PET-OMat-S (machine-learned potential) run on Ba2CoAl intermetallic (R3m), lattice fixed to that of Ba2CoGa finished: min. optical phonon freq. at Γ (imag. as negative) = 41.94 cm-1
HISS run on lithium strontium zinc fluoride (LiSrZnF6) (P312) finished: min. optical phonon freq. at Γ (imag. as negative) = -1426 cm-1
DFT-PBEsol run on C3GeSi4 (P-43m) finished: min. optical phonon freq. at Γ (imag. as negative) = 197.6 cm-1
PET-MAD-S 1.6 (machine-learned potential) run on CaFS (C2/m), lattice fixed to that of BaSF finished: min. optical phonon freq. at Γ (imag. as negative) = -73.19 cm-1
HISS run on Ca2Li3 intermetallic (P-3m1) finished: min. optical phonon freq. at Γ (imag. as negative) = 89.63 cm-1
PET-OMat-S (machine-learned potential) run on Pd2Si (dipalladium silicide) (Immm) finished: min. optical phonon freq. at Γ (imag. as negative) = 88.41 cm-1
DFT-PBEsol run on beryllium zinc sulfide (BeZn2S3) (Imm2) finished: min. optical phonon freq. at Γ (imag. as negative) = 90.93 cm-1
DFT-PBEsol run on B7P2As3Sb2 (R3m) finished: min. optical phonon freq. at Γ (imag. as negative) = 64.52 cm-1, mean high-frequency relative permittivity = 10.30, lattice thermal conductivity at 300 K, averaged over x, y and z = 161.0 W/(m K), phonon thermal conductivity perpendicular to the c-axis at 300 K = 215.9 W/(m K), mean κ_lat of the monoisotopic crystal at T = 300 K = 181.5 W/(m K), long-wavelength index of refraction (isotropic average) = 3.209
rVV10 run on VSnPtSe6 (Cm) finished: min. optical phonon freq. at Γ (imag. as negative) = 52.72 cm-1
DFT-PBEsol run on GeKSb (R3m) finished: min. optical phonon freq. at Γ (imag. as negative) = 84.08 cm-1
GFN1-xTB (tight binding) run on ordered Sn0.25Si0.75 (Pmmn), under biaxial strain of -2.25% in the (010) plane, other dimensions fixed finished: min. optical phonon freq. at Γ (imag. as negative) = 44.32 cm-1
PET-OMAD-S (machine-learned potential) run on ordered Cd0.2Zn0.8S0.8Se0.2 (R3m) finished: min. optical phonon freq. at Γ (imag. as negative) = 35.09 cm-1, lattice thermal conductivity at 300 K, averaged over x, y and z = 5.487 W/(m K), phonon thermal conductivity perpendicular to the c-axis at 300 K = 6.509 W/(m K), lattice thermal conductivity parallel to c (300 K) = 3.442 W/(m K), mean κ_lat of the monoisotopic crystal at T = 300 K = 5.705 W/(m K)